Calculated properties

## TiO2/GeO2 superlattice (rutile phase, (101) stacking), 2 and 2 cation planes in turn, stress-free
r2SCAN+rVV10 results
remark: not checked against measurements
relative energy vs. 0.5 rutile TiO2 + 0.5 rutile GeO2: 61.7 meV per formula unit